First-principles data

Task: estimate the DFT (r2SCAN) result for cubic potassium tantalum oxide (KTaO3) [Pm-3m] (cubic perovskite, ideal tensile test along [111], cell free to relax under zero stress in the other components) (remark: run without spin, though a magnetic state lies lower at the highest stress; past the first instability in r2SCAN).
Answer: strain energy (at 30% tensile strain) 766.3 meV/atom, strain energy (at 32.5% tensile strain) 880.9 meV/atom, strain energy (at 35% tensile strain) 1000.2 meV/atom, strain energy (at 37.5% tensile strain) 1123.7 meV/atom, strain energy (at 40% tensile strain) 1250.7 meV/atom and strain energy (at 42.5% tensile strain) 1380.4 meV/atom

Task: estimate the r2SCAN+rVV10 result for HfS2 [P-3m1] (1T polytype, in shear on (0001) along [-1100], other stresses relaxed) (remark: the indices depend on the axes' setting, which may be turned 180° about c from the usual one).
Answer: strain energy (at 1.4% shear strain) 0.1 meV/atom, strain energy (at 3.5% shear strain) 0.9 meV/atom, strain energy (at 7% shear strain) 3.7 meV/atom, strain energy (at 10.5% shear strain) 7.7 meV/atom, strain energy (at 12.2% shear strain) 9.9 meV/atom and strain energy (at 14% shear strain) 12.1 meV/atom

Q: What does DFT (r2SCAN) give for cubic zirconium mononitride (ZrN) [Fm-3m] (triaxial tension, σ_1 = σ_2 = σ_3) (remark: past the first instability in r2SCAN)?
A: The strain energy (at 8% mean linear strain) is 440.9 meV/atom, the strain energy (at 10% mean linear strain) is 648.6 meV/atom, the strain energy (at 12% mean linear strain) is 880.2 meV/atom, the strain energy (at 14% mean linear strain) is 1130.1 meV/atom, the strain energy (at 16% mean linear strain) is 1393.7 meV/atom and the strain energy (at 18% mean linear strain) is 1666.9 meV/atom.

Task: estimate the DFT (r2SCAN) result for rhombohedral LN (LiNbO3) [R3c] (LiNbO3 prototype, isotropic in-plane tensile strain in (11-20), out-of-plane dimension relaxed) (remark: past the first instability in r2SCAN).
Answer: strain energy (at 8% biaxial strain) 81.0 meV/atom, strain energy (at 10% biaxial strain) 115.6 meV/atom, strain energy (at 12% biaxial strain) 152.1 meV/atom, strain energy (at 13.3% biaxial strain) 175.8 meV/atom, strain energy (at 14% biaxial strain) 189.8 meV/atom and strain energy (at 15% biaxial strain) 208.6 meV/atom

Q: What does DFT-PBEsol give for cubic elemental iron (Fe) [Im-3m] (fully relaxed (112)[11-1] shear deformation)?
A: The strain energy (at 21% shear strain) is 119.8 meV/atom.

Task: estimate the DFT (r2SCAN) result for cubic hafnium mononitride (HfN) [Fm-3m] (under uniaxial tension along [110], all other stress components relaxed) (remark: past the first instability in r2SCAN).
Answer: strain energy (at 20% tensile strain) 377.8 meV/atom, strain energy (at 22.5% tensile strain) 453.1 meV/atom, strain energy (at 25% tensile strain) 529.1 meV/atom, strain energy (at 27.5% tensile strain) 605.2 meV/atom, strain energy (at 30% tensile strain) 681.7 meV/atom and strain energy (at 32.5% tensile strain) 758.4 meV/atom

Task: estimate the DFT (r2SCAN) result for cubic ruthenium metal (Ru) [Fm-3m] (under uniaxial compression along [111], all other stress components relaxed).
Answer: strain energy (at 0.8% compressive strain) 1.8 meV/atom, strain energy (at 2% compressive strain) 11.0 meV/atom and strain energy (at 4% compressive strain) 46.0 meV/atom

Q: What does DFT (r2SCAN) give for cubic hafnium monocarbide (HfC) [Fm-3m] (fully relaxed (001)[110] shear deformation)?
A: The strain energy (at 1.4% shear strain) is 1.4 meV/atom, the strain energy (at 3.5% shear strain) is 8.9 meV/atom, the strain energy (at 7% shear strain) is 35.7 meV/atom, the strain energy (at 10.5% shear strain) is 79.4 meV/atom, the strain energy (at 14% shear strain) is 138.9 meV/atom and the strain energy (at 17.5% shear strain) is 212.2 meV/atom.

Task: estimate the r2SCAN+rVV10 result for trigonal tin(IV) sulfide (SnS2) [P-3m1] (1T, shear along [1-100] on (0001), with the other stress components fully relaxed) (remark: the indices depend on the axes' setting, which may be turned 180° about c from the usual one).
Answer: strain energy (at 8.6% shear strain) 3.2 meV/atom, strain energy (at 9.2% shear strain) 3.6 meV/atom, strain energy (at 10.5% shear strain) 4.2 meV/atom and strain energy (at 14% shear strain) 5.7 meV/atom

Task: estimate the DFT (r2SCAN) result for cubic niobium(IV) carbide (NbC) [Fm-3m] (under uniaxial tension along [100], all other stress components relaxed) (remark: past the first instability in r2SCAN).
Answer: strain energy (at 7.5% tensile strain) 93.7 meV/atom, strain energy (at 10% tensile strain) 151.6 meV/atom, strain energy (at 12.5% tensile strain) 215.6 meV/atom, strain energy (at 15% tensile strain) 282.4 meV/atom, strain energy (at 17.5% tensile strain) 349.7 meV/atom and strain energy (at 20% tensile strain) 415.9 meV/atom

Task: estimate the DFT (r2SCAN) result for BAs [F-43m] (in shear on (001) along [110], other stresses relaxed).
Answer: strain energy (at 21% shear strain) 270.9 meV/atom, strain energy (at 24.5% shear strain) 354.6 meV/atom, strain energy (at 26.2% shear strain) 396.7 meV/atom, strain energy (at 26.7% shear strain) 407.7 meV/atom, strain energy (at 27.1% shear strain) 416.7 meV/atom and strain energy (at 27.6% shear strain) 426.6 meV/atom

Q: What does DFT (r2SCAN) give for Pt2Si [I4/mmm] (in shear on (011) along [11-1], other stresses relaxed)?
A: The strain energy (at 1.4% shear strain) is 0.6 meV/atom, the strain energy (at 2.4% shear strain) is 2.0 meV/atom, the strain energy (at 3% shear strain) is 3.0 meV/atom, the strain energy (at 3.5% shear strain) is 4.2 meV/atom, the strain energy (at 4.4% shear strain) is 6.5 meV/atom and the strain energy (at 5.2% shear strain) is 9.4 meV/atom.

Task: estimate the DFT (r2SCAN) result for cubic table salt (NaCl) [Fm-3m] (fully relaxed (111)[11-2] shear deformation) (remark: past the first instability in r2SCAN).
Answer: strain energy (at 28% shear strain) 96.4 meV/atom, strain energy (at 31.5% shear strain) 118.3 meV/atom, strain energy (at 35% shear strain) 141.0 meV/atom, strain energy (at 38.5% shear strain) 164.8 meV/atom, strain energy (at 42% shear strain) 188.9 meV/atom and strain energy (at 45.5% shear strain) 212.9 meV/atom

Task: estimate the DFT (r2SCAN) result for tetragonal copper dialuminide (CuAl2) [I4/mcm] (C16 structure, uniaxial tension along [001], all other stress components relaxed).
Answer: strain energy (at 7.5% tensile strain) 32.0 meV/atom

Task: estimate the DFT (r2SCAN) result for an ordered alloy with silicon at a site fraction x = 1/16 on the copper sublattice of copper (Cu) [Fm-3m] (neutral Cu15Si cell of space group Im-3m, uniaxial tension along [110], other stress components relaxed).
Answer: strain energy (at 1% tensile strain) 0.5 meV/atom, strain energy (at 2.5% tensile strain) 3.0 meV/atom, strain energy (at 5% tensile strain) 9.9 meV/atom, strain energy (at 6.2% tensile strain) 14.1 meV/atom, strain energy (at 6.9% tensile strain) 16.2 meV/atom and strain energy (at 7.5% tensile strain) 18.4 meV/atom

Task: estimate the DFT (r2SCAN) result for an ordered alloy with silicon at a site fraction x = 1/8 on the indium sublattice of indium(III) phosphide (InP) [F-43m] (neutral In7SiP8 supercell, space group F-43m, (111)[11-2] shear, all other stress components relaxed).
Answer: strain energy (at 21% shear strain) 47.3 meV/atom, strain energy (at 24.5% shear strain) 63.6 meV/atom, strain energy (at 28% shear strain) 81.7 meV/atom, strain energy (at 31.5% shear strain) 101.3 meV/atom, strain energy (at 35% shear strain) 121.5 meV/atom and strain energy (at 37.1% shear strain) 133.9 meV/atom

Task: estimate the DFT-PBEsol result for cubic nickel (Ni) [Fm-3m] (fully relaxed (110)[001] shear deformation) (remark: past the first instability in PBEsol).
Answer: strain energy (at 17.5% shear strain) 139.2 meV/atom, strain energy (at 21% shear strain) 194.7 meV/atom, strain energy (at 24.5% shear strain) 256.2 meV/atom, strain energy (at 28% shear strain) 321.3 meV/atom, strain energy (at 30% shear strain) 357.0 meV/atom and strain energy (at 31.5% shear strain) 381.2 meV/atom

Task: estimate the DFT (r2SCAN) result for cubic indium sesquioxide (In2O3) [Ia-3] (cubic bixbyite, relaxed uniaxial tension in the [110] direction).
Answer: strain energy (at 15% tensile strain) 116.4 meV/atom, strain energy (at 16.2% tensile strain) 131.8 meV/atom and strain energy (at 17.5% tensile strain) 146.6 meV/atom